First-principles data

Within transition-state theory on optB88-vdW//r2SCAN+rVV10, the reaction CoCp(CO)2 → CoC7H5O2* (in which the surface's Si-N bond parts; CoCp(CO)2 = dicarbonyl(cyclopentadienyl)cobalt) on amorphous Si3N4 with 4.3 NH2 and 4.3 NH per nm² (1.16 nm² cell, gas at 10 Pa) (remark: r2SCAN+rVV10 missed its lab check on sticking probabilities; its edge-sharing tetrahedra may be unusually reactive; one patch of a glass that a learned potential made; the slab has a lower form; with estimated vibrations) is found to have a log10(k/s⁻¹) from the adsorbed state at 250 °C of -3.5.

The reaction Mo(CO)6 → Mo(CO)5* + CO at a full inhibitor layer of HCOOH (bound by HCOOH + OH* → CHO2* + H2O; 4.1 per nm²), less one molecule per cell, on OH-terminated amorphous SiO<sub>2</sub> (4.1 OH nm⁻²) (1.45 nm² cell, gas at 10 Pa) was studied in transition-state theory on rev-vdW-DF2//r2SCAN+rVV10 (remark: not checked against measurements; one patch of a glass that a learned potential made; the slab has a lower form; with estimated vibrations), where its log10(k/s⁻¹) from the adsorbed state at 250 °C equals -3.7.

Within transition-state theory on optB88-vdW//r2SCAN+rVV10, the reaction MoCl5 → MoCl4* + Cl* at a full inhibitor layer of butylamine (bound by BuNH2 → C4H10N* + ½ H2; 6.1 per nm²) on bare (110) face of tungsten (1.48 nm² cell, gas at 10 Pa) (remark: not checked against measurements; each molecule is taken to wait as the bound ion; from a constrained structure, not a true saddle; the adsorbed precursor is ionized, so this holds only at about one per cell; the top may be a constrained point on the way into the layer; with estimated vibrations) is found to have a log10(k/s⁻¹) from the adsorbed state at 400 °C of -12.0.

Within transition-state theory on optB88-vdW//r2SCAN+rVV10, the reaction Mo(CO)6 → Mo(CO)5* + CO at a full inhibitor layer of benzotriazole (bound by benzotriazole + OH* → C6H4N3* + H2O; 3.6 per nm²), less one molecule per cell, on OH-terminated amorphous Al<sub>2</sub>O<sub>3</sub> (7.2 OH nm⁻²) (1.11 nm² cell, gas at 10 Pa) (remark: not checked against measurements; one patch of a glass that a learned potential made; the slab has a lower form; with estimated vibrations) is found to have a log10(k/s⁻¹) from the adsorbed state at 250 °C of -1.5.

The reaction O-H* + Hf(MeCp)2Me(OMe) → O-Hf(MeCp)2(OMe)* + CH4 (Hf(MeCp)2Me(OMe) = methoxo(methyl)bis(methylcyclopentadienyl)hafnium) at a full inhibitor layer of trimethoxy(propyl)silane (bound by Si(nPr)(OMe)3 + H* → SiC5H13O2* + CH4O; 2.5 per nm²) on OH-terminated amorphous HfO<sub>2</sub> (6.7 OH nm⁻²) (1.19 nm² cell, gas at 10 Pa) was studied in transition-state theory on optB88-vdW//r2SCAN+rVV10 (remark: not checked against measurements; from a constrained structure, not a true saddle; one patch of a glass that a learned potential made; with estimated vibrations), where its log10(k/s⁻¹) from the adsorbed state at 250 °C equals -35.5.